{"compound": "amorphous InGaZnO4 with 6.9 OH per nm²", "system": "surface In atom (bonded to 4 O, and to C of the adsorbate; 1.3 Å below the adsorbate-free surface's top heavy atom) beside intact adsorbed MgCp2, coverage 0.86 per nm²", "method": "HSE06 ΔSCF on r2SCAN+rVV10 geometries", "remark": "its lab check passed, but had no case like this; one small patch, and a learned potential made the glass; the surface is metastable, as it has a lower form; partly dissociated, with a bond stretched by over 18%; its calibration, in a metal, may not carry over; a bond of the surface opens", "In 3d5/2 core-level binding energy (CLBE, from the surface's pre-adsorption vacuum level, aligned to one measured peak) [eV]": 449.42}
{"compound": "4H-SiC (P63mc) with Te on 0.781% of the Si sites (3.8×10²⁰ cm⁻³)", "system": "periodic array of neutral dopants, site beside 4 C (hexagonal), at the undoped r2SCAN lattice, site symmetry 3m, no spin-orbit coupling", "method": "DFT (r2SCAN)", "remark": "not checked against measurements; another form is close in energy, and other methods may prefer it", "doping-induced valence band edge shift (aligned at the host cores) [eV]": -0.015, "spectral weight retained by the valence band edge [%]": 99, "Te share of the VB edge [%]": 0.2, "ΔEC on doping (host-core aligned) [eV]": -0.005, "spectral weight retained by the conduction band edge [%]": 90, "tellurium character of the conduction band edge [%]": 1.8}
{"compound": "gas-phase reaction e + SiClI3 → SiI3 + Cl⁺ + 2e", "method": "r2SCAN-D4//ωB97X-D3(BJ)", "remark": "not checked against measurements", "thermochemical threshold at 0 K [eV]": 17.17}
{"compound": "dissociation of adsorbed SiHF2 into adsorbed SiHF and adsorbed F on the Si-terminated (021) surface of C49-TiSi2 (indexed with a < c < b)", "method": "r2SCAN+rVV10//rev-vdW-DF2", "remark": "not checked against measurements", "energy of reaction with all species adsorbed separately [eV]": 0.07}
{"compound": "rearranged form of α-cristobalite SiO2(101) with NH2, after replacing 3.7 NH2 per nm² by Cl", "system": "reaction NH2(surface) + HCl(g) → Cl(surface) + NH3(g), 1.63 nm² cell", "method": "rev-vdW-DF2//r2SCAN+rVV10", "remark": "not checked against measurements; the surface is metastable, as it has a lower form", "average reaction energy from zero to this coverage [eV]": -0.26, "mean ΔE_rxn from 2.5 nm⁻² up to this coverage [eV]": -0.23}
{"compound": "Sb cluster with 4 atoms on H-covered Si(111), at one H per top Si atom", "system": "unreacted with the surface", "method": "HSE06+D3(BJ)//r2SCAN+rVV10", "remark": "the same calculation in r2SCAN+rVV10 missed its lab check; the flat form isn't level", "energy of the heaped or upright form less the flat-lying form [eV]": -1.65}
{"compound": "In-doped wurtzite GaN with In on 8.33% of cation sites", "system": "stress-free, one quasi-random Ga44In4N48 cell, single domain", "method": "r2SCAN+rVV10", "remark": "this method missed its lab check", "piezoelectric strain constant d33 [pm/V]": 3.0, "piezoelectric strain constant d31 [pm/V]": -1.6, "piezoelectric strain constant d15 [pm/V]": -3.6, "clamped-film piezoelectric coefficient d33,f along c [pm/V]": 2.21}
{"compound": "initially bare bixbyite In2O3(111), after replacing 6.8 O per nm² by 2 Cl each", "system": "reaction O(surface) + 2 HCl(g) → 2 Cl(surface) + H2O(g), 1.78 nm² cell", "method": "RPBE//r2SCAN+rVV10", "remark": "not checked against measurements; a rebuilt layer, which a real surface needn't reach", "average reaction energy from zero to this coverage [eV]": -1.05, "mean ΔE_rxn from 5.1 nm⁻² up to this coverage [eV]": -0.88}
{"compound": "perovskite cell of 8 SrTiO3 units with 2 of its strontium atoms replaced by barium", "system": "one quasi-random cell, stress-free, space group Cm", "method": "DFT (LDA)", "remark": "not checked against measurements; its symmetry isn't settled", "theoretical energy gap [eV]": 1.88}
{"compound": "surface reaction BH2Cl_ads → BH2_ads + Cl_ads on single-crystal Rh(111)", "method": "RPBE//rev-vdW-DF2", "activation energy from the adsorbed reactant [eV]": 0.51, "transition-state energy relative to the gas-phase reactant [eV]": -0.94}
{"compound": "reaction C5H6* → C5H5* + H* on the Ni(111) surface", "method": "RPBE//rev-vdW-DF2", "remark": "not checked against measurements", "energy of reaction with all species adsorbed separately [eV]": -0.52}
{"compound": "PBr + O⁺ dissociation channel of isolated POBr⁺", "method": "ωB97M-V//ωB97X-D3(BJ)", "remark": "not checked against measurements; unsure, as CCSD(T) disagrees", "dissociation energy at 0 K [eV]": 9.64}
{"compound": "Si36F8O68 model of FSG (SiOF) containing 7 atom % F", "system": "one H2 molecule, at one cell's bottleneck, in a ring of 7 Si and 7 O atoms, centred 2.06 Å from the nearest atom of the undisturbed glass, closest contact H to O 2.37 Å, at the transition state", "method": "r2SCAN+rVV10", "remark": "the glass is a bond-switching model", "q_Bader(molecule) [e]": 0.01, "intramolecular bond length [Å]": 0.741, "maximum displacement magnitude among the glass matrix atoms [Å]": 0.44, "glass strain energy [eV]": 0.14}
{"compound": "m-ZrO2", "system": "carbon atom occupying an oxygen lattice site (C_{O}), charge +1, spin 1/2, on the O site with 3 Zr at a mean 2.09 Å, about C1 symmetry, nucleus: O with 4 Zr at 2.12 to 2.30 Å, 2.6 Å from the atom with the most spin", "method": "DD-PBE0 on HSE06 geometries", "remark": "this charge is never the stable one; the sign means little, as η is near 1", "¹⁷O quadrupole coupling constant [MHz]": 1.00}
{"compound": "Ru in place of one Al atom in the top plane of the Al-terminated θ-CuAl2(001) surface", "system": "Ru relaxes off the site", "method": "r2SCAN+rVV10 on rescaled rev-vdW-DF2 geometries", "remark": "the same calculation in rev-vdW-DF2 missed its lab check on pure metals; run without spin, though it may be magnetic", "Ru_Al defect formation energy with chemical potentials from solid Ru and solid Al [eV]": -0.01, "E_seg (vs. equivalent site 4.7 Å deep, negative when this site is preferred) [eV]": 0.25}
{"compound": "gaseous SiF3Cl", "system": "name: chlorotrifluorosilane", "method": "ωB97M-V//ωB97X-D3(BJ)", "ΔE_relax (cation, neutral geometry → cation geometry) [eV]": -0.69}
{"compound": "Sb-doped wurtzite GaN with Sb on 33.3% of cation sites", "system": "stress-free, one quasi-random Ga32Sb16N48 cell", "method": "DFT-PBEsol", "remark": "the same calculation in r2SCAN+rVV10 missed its lab check", "high-frequency dielectric constant perpendicular to the c axis": 9.65, "optical dielectric constant along the c-axis": 11.19}
{"compound": "reactant-side complex (gas-phase protolysis, ZnCl2 + N2H4 → Zn(NH2NH)Cl + HCl)", "system": "singlet", "method": "ωB97M-V//ωB97X-D3(BJ)", "remark": "not checked against measurements", "enthalpy relative to the separated reactants at 298 K [kJ mol⁻¹]": -98.1}
{"compound": "(11-20) facet of α-AlF3", "system": "reaction Al* + 3 F* + 2 Al(CH3)3(g) → Al vacancy + 3 AlF(CH3)2(g) at a top Al atom (originally bonded to 5 F), 1.39 nm² cell", "method": "RPBE//r2SCAN+rVV10", "remark": "r2SCAN+rVV10 missed its lab check on which materials etch", "ΔE_overall per atom removed [eV]": 1.66}
{"compound": "amorphous Si2N2O with surface coverages of 1.7 nm⁻² for NH2, 3.4 nm⁻² for OH and 3.4 nm⁻² for NH", "system": "reaction N-H* + GeCl4 → N-GeCl3* + HCl, 1.18 nm² cell", "method": "rev-vdW-DF2//r2SCAN+rVV10", "remark": "r2SCAN+rVV10 missed its lab check on barriers; its edge-sharing tetrahedra may be unusually reactive; one patch of a glass that a learned potential made; the slab has a lower form", "apparent barrier (transition state vs. separated reactants) [eV]": 0.06}
{"compound": "θ-Al2O3", "space_group": "C2/m", "system": "F on O's site, charge 0, spin 1/2, on the O site with 3 Al at a mean 1.79 Å, about Cs symmetry, nucleus: Al with 6 O at 1.84 to 2.01 Å, 3.23 Å from the atom with the most spin, mean of 2 alike", "method": "hybrid DFT (HSE06)", "remark": "this charge is never the stable one; the isotropic part lacks core polarization", "isotropic hyperfine parameter a for ²⁷Al [MHz]": 28.8, "²⁷Al dipolar hyperfine coupling b (A∥ = a_iso + 2b) [MHz]": 1.40}
{"compound": "Ge–H bond-breaking reaction of SiGe with HF in aqueous media (cluster model: GeH(SiH3)F–H)", "system": "3 further explicit waters, etchant at 1 mol/L, associative path", "method": "r2SCAN-D4/SMD//B3LYP-D4", "remark": "this method missed its lab check; ωB97M-V's barriers for Ge and SiGe are far above those from measured etch rates", "ΔG‡ at 25 °C (maximum rise in G from the reactants or any prior minimum) [kJ mol⁻¹]": 102.8, "log10 of the pseudo-first-order Eyring rate constant per bond in s⁻¹ at 25 °C and 1 mol/L etchant": -5.2}
{"compound": "amorphous In-Ga oxide (In:Ga = 3:1)", "system": "Ga atom (neighbours O at 1.81, 1.84 and 1.85 Å; H at 1.58 Å; nearest metal In at 3.01 Å; 1.58 Å from the defect) at an O vacancy holding two H (charge +2; as one H on metal and a hydroxyl; the missing O was bonded to 1 In and 2 Ga; nearest metals Ga at 1.7 Å, Ga at 2.2 Å, In at 2.4 Å, In at 3.2 Å and Ga at 3.4 Å)", "method": "LAK on r2SCAN geometries", "remark": "such values missed their lab check; a learned potential made the glass; includes a lasting rearrangement of the glass", "⁷¹Ga quadrupolar coupling constant C_Q [MHz]": -11.4, "ηQ": 0.82}
{"compound": "pristine Mo(110)", "system": "N atom (in NH2; bonded to 2 H, and to 2 Mo of the surface; one of 2 alike) of the adsorbed product of the step N2H4 → NH2* + NH2* (N2H4 dissociates at its N-N bond), coverage 0.89 per nm²", "method": "r2SCAN ΔSCF on r2SCAN+rVV10 geometries", "remark": "not checked against measurements; the product may have lower forms", "N 1s core-level shift relative to N bonded to 2 H and one N in gas-phase N2H4 after adding the work function of the adsorbate-free surface [eV]": -3.29, "initial-state N 1s CLS vs N bonded to 2 H and N in N2H4(g), with the adsorbate-free surface work function Φ added [eV]": 0.72, "N 1s final-state shift vs. N bonded to 2 H and one N in gas-phase N2H4 after addition of the adsorbate-free substrate's work function [eV]": -4.01}
{"compound": "H_O (one H on an O site) in amorphous In-Ga-Zn oxide with In:Ga:Zn = 3:1:1", "system": "20 sampled sites that can trap electrons, Fermi level at the conduction band minimum", "method": "HISS", "remark": "a learned potential made the glass; not checked against measurements", "sites stable in the +1 charge state, as a share of all sites [%]": 100}
{"compound": "Ru in place of one Nb atom 1.2 Å below the Si-terminated NbSi2(10-12) surface", "method": "BEEF-vdW on rescaled rev-vdW-DF2 geometries", "remark": "the same calculation in rev-vdW-DF2 missed its lab check on pure metals", "Ru_Nb defect formation energy with chemical potentials from solid Ru and solid Nb [eV]": 0.04, "E_seg (vs. equivalent site 4.1 Å deep, negative when this site is preferred) [eV]": -0.62}
{"compound": "near-interface O vacancy with added NH, for a-Al2O3 on a-InGaZnO4", "system": "2.4 Å into the amorphous InGaZnO4 from interface 1", "method": "hybrid DFT (HSE06)", "remark": "one site in one model; this method missed its lab check", "(+2/0) charge transition level above the VBM of amorphous InGaZnO4 [eV]": 1.13}
{"compound": "MoP", "space_group": "P-6m2", "system": "free-standing 0.95 nm diameter [2-1-10] nanowire, 16 atoms per repeat, as Mo8P8", "method": "PBEsol on rescaled r2SCAN geometries", "remark": "not checked against measurements", "energy ΔE above the bulk crystalline phase (T = 0 K) [eV/atom]": 1.018, "excess energy normalized by the nominal surface area at 0 K [J m-2]": 2.73}
{"compound": "suspended 8-cation-layer-thick TiO2 membrane cut parallel to the (112) plane of anatase (I41/amd)", "system": "bare", "method": "LDA on r2SCAN+rVV10 geometries", "remark": "not checked against measurements; these methods wrongly put other TiO2 phases below rutile", "energy above the bulk P42/mnm rutile phase [meV per cation]": 212.0, "energy of the parent bulk crystal relative to bulk rutile (P42/mnm) [meV per cation]": -35.8}
{"compound": "N on O's site in amorphous In-Zn oxide (In:Zn = 1:3)", "system": "at an O site originally bonded to Zn at 1.95 Å, Zn at 1.98 Å, Zn at 2.01 Å, In at 2.22 Å", "method": "DD-PBE0", "remark": "a learned potential made the glass; not checked against measurements, and a related check on crystals missed; one site in one model", "energy of reaction of ½N2 with the oxygen vacancy of charge 0 to give a filled site of charge -1 (Fermi level at the bottom of the conduction band, negative if energetically favourable) [eV]": -0.67, "energy of reaction of ½N2 with the oxygen vacancy of charge +2 to give a filled site of charge -1 (Fermi level at the bottom of the conduction band, negative if energetically favourable) [eV]": -2.24}
{"compound": "HfZrO4", "space_group": "P21", "system": "Cr on Hf's site, an ordered alloy", "method": "r2SCAN with HSE06 band edges", "remark": "less sure for a partly filled d or f shell; the host's gap may be too narrow; this method missed its lab check", "E(1-/2-) - E_VBM [eV]": 4.45, "E_CBM - E(1-/2-) [eV]": 1.26}
{"compound": "NiSi", "space_group": "Pnma", "system": "free-standing 0.84 nm thick (001) film, 12 atomic layers, both faces Si-terminated and cut 0.59 Å above the next Ni layer", "method": "DFT (r2SCAN)", "remark": "not checked against measurements", "energy ΔE above the bulk crystalline phase (T = 0 K) [eV/atom]": 0.367, "excess energy normalized by the nominal surface area at 0 K [J m-2]": 2.06}